Crystal & Case & Theory & Remark & Result \\
\hline
bare W(110) & reaction [C6H5N]H* + HfCl4 → [C6H5N]HfCl3* + HCl at a full inhibitor layer of aniline (bound by aniline → C6H6N* + ½ H2; 2.7 per nm²), less one molecule per cell,, 1.48 nm² cell & rev-vdW-DF2//r2SCAN+rVV10 & not checked against measurements & reaction energy from the separated reactants to the separated products -0.79 eV \\
a-SiO$_2$ slab with 4.1 surface OH per nm² & bis(ethylcyclopentadienyl)ruthenium adsorbed on a full inhibitor layer of octylphosphonic acid (bound by OctPO3H2 + OH* → PC8H18O3* + H2O; 4.1 per nm²), simulation cell cross-section 1.45 nm² & ωB97M-V//r2SCAN+rVV10 & not checked against measurements; one patch of a glass that a learned potential made; the slab has a lower form & adsorption energy for molecular (undissociated) adsorption, negative if favourable -0.72 eV \\
Cu (111), bare & reaction Cu(hfac)2 → Cu(hfac)* + hfac* (Cu(hfac)2 = bis(hexafluoroacetylacetonato)copper) at a full inhibitor layer of butanethiol (bound by BuSH → C4H9S* + ½ H2; 6.1 per nm²), 1.48 nm² surface unit cell, gas-phase pressure of 10 Pa & transition-state theory on r2SCAN+rVV10 & not checked against measurements; a surface atom is drawn up, over an unknown barrier; from a constrained structure, not a true saddle; the product can fall back, so it assumes a further step that takes 1 s; with estimated vibrations & log10 of the net turnover frequency in s⁻¹ at 150 °C, neglecting competing reactions -27.6; log10 of the net turnover frequency in s⁻¹ at 250 °C, neglecting competing reactions -25.0; log10 of the net turnover frequency in s⁻¹ at 350 °C, neglecting competing reactions -23.2 \\
a-HfO$_2$ slab with 6.7 surface OH per nm² & reaction [C5H7O2]* + HfCpCl3 → Cl* + [C5H7O2]Hf(C5H5)Cl2* (HfCpCl3 = trichloro(cyclopentadienyl)hafnium) at a full inhibitor layer of acetylacetone (enol) (bound by Hacac + OH* → C5H7O2* + H2O; 3.3 per nm²), less one molecule per cell,, 1.19 nm² surface unit cell, gas-phase pressure of 10 Pa & transition-state theory on optB88-vdW//r2SCAN+rVV10 & not checked against measurements; a higher saddle may lie on the way; an unconfirmed saddle; in the adsorbed product the ligand only bridges to the surface; one patch of a glass that a learned potential made; the product can fall back, so it assumes a further step that takes 1 s; with estimated vibrations & log10 of the net turnover frequency in s⁻¹ at 150 °C, neglecting competing reactions -7.6; log10 of the net turnover frequency in s⁻¹ at 250 °C, neglecting competing reactions -9.0; log10 of the net turnover frequency in s⁻¹ at 350 °C, neglecting competing reactions -10.0 \\
Mo (110), bare & reaction Hf(MeCp)2Me2 → Hf(MeCp)Me2* + MeCp* (Hf(MeCp)2Me2 = dimethylbis(methylcyclopentadienyl)hafnium), 1.12 nm² surface unit cell, gas-phase pressure of 10 Pa & transition-state theory on r2SCAN+rVV10 & this method missed its lab check on sticking probabilities; a higher saddle may lie on the way; crowded by its periodic images; the adsorbed molecule has a nearly broken bond; the saddle covers only part of the step; the saddle may be that of another motion; with estimated vibrations & log10 of the net turnover frequency in s⁻¹ at 150 °C, neglecting competing reactions 4.1; log10 of the net turnover frequency in s⁻¹ at 250 °C, neglecting competing reactions 4.1; log10 of the net turnover frequency in s⁻¹ at 350 °C, neglecting competing reactions 4.0; log10 of the net turnover frequency in s⁻¹ at 450 °C, neglecting competing reactions 4.0 \\
GaN(0001), with OH on three in four of the top Ga atoms and H2O on the rest & reaction O-H* + Hf(NMe2)4 → O-Hf(NMe2)3* + HNMe2 (with further changes of bonds; Hf(NMe2)4 = tetrakis(dimethylamido)hafnium), 1.05 nm² cell & r2SCAN+rVV10 & the polar slab has an unscreened field; the slab has a lower form & d$_{TS}$(H–N) of the bond formed in the reaction 1.39 Å; d$_{TS}$(Hf–O) of the bond formed in the reaction 2.32 Å; d$_{TS}$(O–H) of the bond cleaved in the reaction 1.17 Å; d$_{TS}$(Hf–N) of the bond cleaved in the reaction 2.16 Å; lower bound on the magnitude of the imaginary vibrational frequency at the transition state 986 cm^-1; zero-point energy correction to the transition-state energy relative to the separated reactants 0.03 eV \\
clean TiN(100) surface & reaction [CH3O]* + Mo(cht)(CO)3 → [CH3O]Mo(cht)(CO)2* + CO (Mo(cht)(CO)3 = tricarbonyl(cycloheptatriene)molybdenum) at a full inhibitor layer of trimethoxy(propyl)silane (bound by Si(nPr)(OMe)3 → SiC5H13O2* + CH3O*; 1.7 per nm²), simulation cell cross-section 1.78 nm² & r2SCAN+rVV10 & not checked against measurements; a spectator ligand has slipped on or left its metal; an unconfirmed saddle & transition-state energy relative to the separated reactants 0.93 eV; E$_a$ from the adsorbed state 2.01 eV \\
w-CoO(0001) with a bridging OH density of 5.7 × 10¹⁴ cm⁻² (Co native oxide model) & reaction [C2H5O]* + Hf(NMe2)4 → NMe2* + [C2H5O]Hf(NMe2)3 (Hf(NMe2)4 = tetrakis(dimethylamido)hafnium) at a full inhibitor layer of ethanol (bound by EtOH + OH* → C2H5O* + H2O; 5.7 per nm²), 1.40 nm² surface unit cell, gas-phase pressure of 10 Pa & transition-state theory on HSE06-D3(BJ)//r2SCAN+rVV10 & not checked against measurements; an unconfirmed saddle; other bonds change too; with estimated vibrations & log10 of the net turnover frequency in s⁻¹ at 150 °C, neglecting competing reactions -23.1; log10 of the net turnover frequency in s⁻¹ at 250 °C, neglecting competing reactions -19.8; log10 of the net turnover frequency in s⁻¹ at 350 °C, neglecting competing reactions -17.4 \\
a-Al$_2$O$_3$ slab with 7.2 surface OH per nm² & reaction [C7H5O2]* + MoCl5 → Cl* + [C7H5O2]MoCl4* at a full inhibitor layer of benzoic acid (bound by PhCOOH + OH* → C7H5O2* + H2O; 4.5 per nm²), less one molecule per cell,, 1.11 nm² surface unit cell, gas-phase pressure of 10 Pa & transition-state theory on rev-vdW-DF2//r2SCAN+rVV10 & not checked against measurements; a chelated product may be lower; a product has no bond to the surface, and might desorb; from a constrained structure, not a true saddle; one patch of a glass that a learned potential made; other bonds change too; the product can fall back, so it assumes a further step that takes 1 s; the slab has a lower form; with estimated vibrations & log10 of the net turnover frequency in s⁻¹ at 250 °C, neglecting competing reactions -16.9; log10 of the net turnover frequency in s⁻¹ at 400 °C, neglecting competing reactions -16.2; log10 of the net turnover frequency in s⁻¹ at 550 °C, neglecting competing reactions -15.7 \\
β-Si$_3$N$_4$(0001) surface with 6.0 Cl atoms and 6.0 NH groups per nm² & reaction Cl* + Hf(NMe2)4 → NMe2* + HfCl(NMe2)3 (Hf(NMe2)4 = tetrakis(dimethylamido)hafnium), 1.50 nm² surface unit cell, gas-phase pressure of 10 Pa & transition-state theory on rev-vdW-DF2//r2SCAN+rVV10 & this method missed its lab check on sticking probabilities & log10 of the net turnover frequency in s⁻¹ at 150 °C, neglecting competing reactions -26.1; log10 of the net turnover frequency in s⁻¹ at 250 °C, neglecting competing reactions -22.4; log10 of the net turnover frequency in s⁻¹ at 350 °C, neglecting competing reactions -19.9; log10 of the net turnover frequency in s⁻¹ at 450 °C, neglecting competing reactions -18.0 \\
dimerized Si(100)-(2×1) slab bearing one NH$_2$ per dimer along one side of the row and one H per dimer along the other & reaction N-H* + RuCp2 → N-Ru(C5H5)* + CpH (RuCp2 = bis(cyclopentadienyl)ruthenium), 1.18 nm² surface unit cell, gas-phase pressure of 10 Pa & transition-state theory on r2SCAN+rVV10 & this method missed its lab check on sticking probabilities; a higher saddle may lie on the way; an upper limit; with estimated vibrations & log10 of the net turnover frequency in s⁻¹ at 150 °C, neglecting competing reactions -18.1; log10 of the net turnover frequency in s⁻¹ at 250 °C, neglecting competing reactions -14.5; log10 of the net turnover frequency in s⁻¹ at 350 °C, neglecting competing reactions -12.0; log10 of the net turnover frequency in s⁻¹ at 450 °C, neglecting competing reactions -10.2 \\
amorphous MoO3 with 4.1 OH per nm² (a model of molybdenum's native oxide), carrying the product of Ru(dmbd)(CO)3 → Ru(dmbd)(CO)2* + CO & reaction Ru(dmbd)(CO)2* + H2 → RuH(dmbd)(CO)2* + H* (with that H on an atom that held the fragment), 1.46 nm² cell, gas at 10 Pa & transition-state theory on optB88-vdW//r2SCAN+rVV10 & not checked against measurements; from a constrained structure, not a true saddle; its electronic state is in doubt; one patch of a glass that a learned potential made; the precursor's own reaction is doubtful; the reference surface relaxed to a lower form; with estimated vibrations & log10(k$_{rev}$/s⁻¹) at 250 °C 1.5 \\
model ruthenium native oxide, disordered RuO$_2$ on Ru(0001), OH density 3.8 per nm² & reaction C2H3O2* → C2H3O* + O* at a full inhibitor layer of acetic acid (bound by AcOH + OH* → C2H3O2* + H2O; 3.8 per nm²), simulation cell cross-section 1.57 nm² & optB88-vdW//r2SCAN+rVV10 & r2SCAN+rVV10 missed its lab check on layers' densities and losses; a lower path may exist; its electronic state is in doubt; one patch of a glass that a learned potential made & E$_a$ 2.00 eV \\
Ru (0001), bare & reaction C3H4F3S* → C3H4F3* + S* at a full inhibitor layer of CF3C2H4SH (bound by CF3C2H4SH → C3H4SF3* + ½ H2; 5.7 per nm²), simulation cell cross-section 1.57 nm² & transition-state theory on r2SCAN+rVV10 & this method missed its lab check on layers' densities and losses; the products may lie far above their lowest places; with estimated vibrations & log10(k$_{rev}$/s⁻¹) at 250 °C 8.3 \\
amorphous WO3 with 4.1 OH per nm² (a model of tungsten's native oxide), carrying the product of O-H* + Mo(NtBu)2(NMe2)2 → O-Mo(NtBu)2(NMe2)* + HNMe2 & reaction Mo(NtBu)2(NMe2)* + H2 → MoH(NtBu)2* + HNMe2, 1.46 nm² surface unit cell, gas-phase pressure of 10 Pa & transition-state theory on r2SCAN+rVV10 & not checked against measurements; one patch of a glass that a learned potential made; the precursor's own reaction is doubtful & log10 of the net turnover frequency in s⁻¹ at 150 °C, neglecting competing reactions -13.0; log10 of the net turnover frequency in s⁻¹ at 250 °C, neglecting competing reactions -10.0; log10 of the net turnover frequency in s⁻¹ at 350 °C, neglecting competing reactions -7.9; log10 of the net turnover frequency in s⁻¹ at 450 °C, neglecting competing reactions -6.4 \\
Rh (111), bare & tricarbonyl(trimethylenemethane)ruthenium adsorbed, simulation cell cross-section 0.99 nm² & r2SCAN+rVV10 & r2SCAN+rVV10's magnetism here may be an artefact & closest C···Rh contact, C of the molecule to Rh of the surface 1.91 Å; closest Ru···Rh contact, Ru of the molecule to Rh of the surface 2.75 Å; adsorption-induced elongation of the molecule's longest-stretched Ru-C bond 11 %; net QTAIM (Bader) charge of the adsorbed species -0.37 e \\